Simulation summary

Crystal; Symmetry; System; Theory; Remark; Result
monoclinic CsMo₂O₈Y; P2/c; -; r²SCAN; -; static dielectric constant 10.4
monoclinic FO₄PW; C2/c; -; r2SCAN+U and HSE06; -; "strongest infrared line 1021 cm-1; strongest infrared line's intensity 2232 km/mol; total infrared intensity 7386 km/mol; highest polar longitudinal frequency 1206 cm-1"
Sr4GeN4; C2/c; -; r²SCAN; without LO-TO splitting; highest zone-center phonon frequency 645 cm⁻¹
rhombohedral Bi₂MgO₆Sn; R3; T = 300 K; r²SCAN; -; "frequency below which heat is carried in 100 nm grains (50%) 50 cm-1; frequency below which heat is carried in 100 nm grains (90%) 162 cm-1"